Computed values

Crystal; Case; Functional; Remark; Result
bare Ru(0001); "reaction Ru(PhEt)(Et-chd) → Ru(PhEt)* + Et-chd* (Ru(PhEt)(Et-chd) = (1-ethyl-1,4-cyclohexadiene)(ethylbenzene)ruthenium) at a full inhibitor layer of acetic acid (bound by AcOH → C2H3O2* + ½ H2; 7.6 per nm²), less one molecule per cell,, 1.57 nm² cell"; rev-vdW-DF2//r2SCAN+rVV10; "not checked against measurements; a surface atom is drawn up, over an unknown barrier; from a constrained structure, not a true saddle; its electronic state is in doubt"; "apparent activation energy relative to the separated reactants 7.34 eV; transition-state energy relative to the adsorbed state 7.86 eV; change in transition-state energy due to the inhibitor (inhibited − uninhibited, most favorable site on each) 9.00 eV"
the 180° domain wall on (010) in polar orthorhombic (Pca21) Zr0.75Hf0.25O2; with the tetragonal pattern kept and the polar layers shifted by half a cell, cations ordered with one Hf in each 12-atom cell; r2SCAN+rVV10; not checked against measurements; "computed energy band gap (of a single domain, on the supercell's k-mesh) 4.48 eV; computed energy band gap (with the walls, on the supercell's k-mesh) 4.35 eV; valence band maximum relative to that of a single domain 0.11 eV; ΔE_c relative to a single domain -0.01 eV"